DFT results

DFT (r2SCAN) predicts that F at a vacancy of Ni near Ni on Al's site in Ni2Al3 (P-3m1) (replacing one 1a Al atom) (remark: not checked against measurements) has a formation energy relative to that of off-center F on Al's site, at the 1a Al site of -0.81 eV.